tetragonal MgIr2Ga2 (P4/mbm, No. 127), at 6 gigapascals by HSE => theoretical energy band gap 0.00 eV
trigonal KMnBiCl6 (P312, No. 149), ferromagnetic (10-11) sheets with alternating magnetization by HSEsol => theoretical energy band gap 4.63 eV
orthorhombic C6H6O7 (P2_12_12_1, No. 19) by r²SCAN+D3(BJ) => theoretical energy band gap 4.94 eV
orthorhombic MnFe5GeGa (Amm2, No. 38), uniaxial strain ε = +1.5% along [010] by r²SCAN-L => theoretical energy band gap 0.00 eV
trigonal ZrMo2O8 (P-3m1, No. 164), uniaxial strain ε = -1% along [11-20] by DFT-LDA => theoretical energy band gap 2.91 eV
tetragonal Li2MgSnTe4 (I-4, No. 82) by TASK => theoretical energy band gap 2.01 eV
GaAlPAs (Pmm2), at 1.5 GPa by GW (G0W0@r²SCAN) => theoretical energy band gap 1.94 eV
RbBrF (I4/mmm), on the lattice of RbClF by DFT-LDA => theoretical energy band gap 2.31 eV